[r²SCAN] scheelite-type TcCsO4 (#88), (001)-oriented surface, film 10.4 angstroms in thickness: electron affinity = 3.66 eV
[PET-OMat-S (machine-learned potential)] γ-brass In4Ag9, neutral Ag on the In site (9-fold site), 52-atom simulation cell, Ag-rich chemical potentials: defect formation energy = -0.10 eV
[HSE] YInO3 (Pnma), (001) surface, 8.2 Å film: electron affinity = 3.38 eV
[SCAN+rVV10] Ba3Si2GeO9 (R-3m) (remark: doubtful: the cell and its end members may not have kept one structure): energy of mixing from BaSiO3 and BaGeO3 in the R-3m structure = 39.54 meV/atom
[PET-OMat-S (machine-learned potential)] triclinic Ni3PdFe (#2), (001)-oriented surface, film 10.7 angstroms in thickness: surface energy = 2.55 J/m2
[r2SCAN+rVV10] rhombohedral Sn2Pb2MgS5 (#160), P incorporated on the S sublattice (site 3 of 5), substituted fraction x = 1/15: substitution energy = 1.77 eV
[HSE] Ba2Sc2Sb2P (I4/mmm), (100) surface, 12.3 Å film: density of states within about 0.2 eV of the Fermi level = 0.399 states/eV per atom
[HSE] rhombohedral Sn4ZnCo2 (#166), (10-11)-oriented surface, film 10.8 angstroms in thickness: work function = 4.51 eV
[SevenNet-l3i5 (machine-learned potential)] rock-salt CuO: bulk modulus = 172 GPa
[HSE] tetragonal ZnPd14Sc (#123), neutral Pd monovacancy (site 3 of 5), 32-atom supercell, elemental reference states (remark: doubtful: it includes the strain energy of another functional's geometry): defect formation energy = 1.47 eV
[PET-OMAD-S (machine-learned potential)] tetragonal WV (#129): energy of formation = -0.06 eV/atom
[r2SCAN+rVV10] orthorhombic Ta2ZnO6 (#44), (100)-oriented surface, film 11.3 angstroms in thickness: calculated smallest direct gap = 4.007 eV; vs experiment: bulk Ta2ZnO6 (Pbcn): band gap 4.36 eV
[HSE] trigonal Sn2SrSe3 (#164), (10-10)-oriented surface, film 14.8 angstroms in thickness: calculated smallest direct gap = 1.015 eV
[DFT-LDA] Li2ZnSi (F-43m), (110) surface, 4.2 Å film (remark: doubtful: it includes the strain energy of another functional's geometry): surface energy = 0.85 J/m2
[GGA-PBEsol] tetragonal Ru2LaMgGe2 (#99), Ag incorporated on the Ru sublattice, substituted fraction x = 1/8: substitution energy = 1.32 eV
[r²SCAN] Ag4SnSe5, (001) film, about 8 Å thick, with Pb for the outermost Sn: work function = 4.75 eV
[PET-OMat-S (machine-learned potential)] tetragonal In4AuPd (#123), (101)-oriented surface, film 11.1 angstroms in thickness: surface energy = 0.53 J/m2
[HSE] rhombohedral Lu2O3 (#167), (10-11)-oriented surface, film 9.2 angstroms in thickness: mean distance to the nearest neighbour = 2.110 Å, distance between the film's outermost nuclei = 8.554 Å, shortest distance between two atoms = 2.039 Å
[r²SCAN] tetragonal MgRbSb (#129), (100)-oriented surface, film 21.8 angstroms in thickness: electron affinity = 2.14 eV
[r²SCAN] HfNiAs2, film with its surfaces parallel to the (100) planes, thickness ≈ 10 Å, indices referred to the ordered cell: calculated band gap = 0.00 eV
[r²SCAN] Cu2CdGeSe3Te (Cm), S substituting for Te, 1 in 4: calculated gap between filled and empty levels = 0.130 eV
[r2SCAN+D3(BJ)] FeOCl-type ZrNCl, nanosheet, 3-layer-thick film: hole mass (harmonic mean over directions) = 0.485 m_e
[AM05] orthorhombic K3HWOS4 (#31), I incorporated on the S sublattice (site 2 of 3), substituted fraction x = 1/16: net spin moment of the cell = 1 μB, largest spin moment on one atom = 0.517 μB
[SevenNet-0 (machine-learned potential)] K2IrBr6 (C2/m), (001) surface, 5.9 Å film (remark: doubtful): surface energy = 0.04 J/m2
[r²SCAN] cubic Ir6ScYB (#216): bulk modulus = 253 GPa
[PET-MAD-S 1.6 (machine-learned potential)] K2LaO6At (Fm-3m): longitudinal speed of sound in a polycrystal = 5.493 km/s, transverse speed of sound in a polycrystal = 2.945 km/s, elastic Debye temperature = 384.7 K
[HSEsol] orthorhombic Zn4MgSe4Te (#44), (100)-oriented surface, film 8.2 angstroms in thickness: calculated band gap = 2.54 eV
[HSE] trigonal CdPb2SeTe2 (#156), neutral Cd on the Te site (next to 6 Pb), supercell of 24 atoms: calculated widest gap near the Fermi level = 0.490 eV, calculated gap between filled and empty levels = 0.000 eV
[GGA-PBEsol] tetragonal Mo3Ta2 (#139), neutral Mo on the Ta site, supercell of 25 atoms: density of states within about 0.4 eV of the Fermi level = 0.514 states/eV per atom
[HSE] orthorhombic WUB4 (#65), Sr incorporated on the U sublattice, substituted fraction x = 1/4: density of states within about 0.4 eV of the Fermi level = 0.205 states/eV per atom, spin polarisation near the Fermi level = 6.91 %, largest spin moment on one atom = 1.645 μB
[GGA-PBEsol] perovskite FeKF3, O incorporated on the F sublattice, with 4.17% oxygen: density of states within about 0.4 eV of the Fermi level = 0.590 states/eV per atom, spin polarisation near the Fermi level = -99.03 %, net spin moment of the cell = 33 μB
[r²SCAN] tetragonal Ga2NiRhLa (#129), (100)-oriented surface, film 6.4 angstroms in thickness: work function = 3.76 eV